| Formula | Space group | Theory | Energy of formation [eV per atom] | experimental value |
|---|---|---|---|---|
| Li$_7$Co$_4$O$_{11}$ | P1, No. 1 | r2SCAN+U | -1.6 | - |
| HgAuSCl | P2$_1$/m, No. 11 | r2SCAN | -0.4 | - |
| beta-PdCl2 | R-3 | r2SCAN+rVV10 | -0.7 | PdCl2 (phase not stated): formation enthalpy = -173.18 kJ/mol (298 K) |
| hexagonal strontium nickelate | P6$_3$/mmc, No. 194 | r2SCAN+rVV10 | -2.0 | - |
| Th6PaRu3 | P63mc | LDA | -0.3 | - |
| alpha-cadmium diphosphide | - | PBE | -0.2 | - |
| Sr$_2$(SeO$_3$)(SeO$_4$) | P2$_1$, No. 4 | r2SCAN | -1.9 | - |
| CsTlY$_2$Te$_4$ | P2/m, No. 10 | r2SCAN+rVV10 | -1.4 | - |
| Cs5Fe2P4 | C2 | r2SCAN | -0.4 | - |
| antiperovskite Cr3GaN | Pm-3m | PBEsol | -0.4 | - |
| Mn$_9$Be$_5$Si$_{13}$ | I4mm, No. 107 | r2SCAN | -0.3 | - |
| Zn$_3$W$_5$N$_8$ | R3m, No. 160 | r2SCAN | -0.2 | - |